With DFT (r2SCAN), we obtain for GaAl (Cm, no. 8) (remark: doubtful: two programs disagree under PBEsol) a ΔE_mix vs. R-3m Ga and R-3m Al of -40.94 meV/atom.